Calculated properties

calcium iron zirconium nitride CaFeZr₂N₄ (#63)
functional: r2SCAN
mean Bader charge (Ca): 1.50 e
mean Bader charge (Fe): 1.08 e
mean Bader charge (Zr): 2.21 e
mean Bader charge (N): -1.75 e